Task: estimate the DFT-r2SCAN result for CrVO4-type InPO₄.
Answer: shear modulus of elasticity 58 GPa and tensile modulus 146 GPa